When orthorhombic Ca2 S4 U1 [Pbam] is calculated with r2SCAN shifted to the HSE06 gap, the refractive index along the a axis at 589 nm is 2.30, the refractive index n along [010] at λ = 589 nm is 2.31 and the c-axis refractive index at 589 nm is 2.44.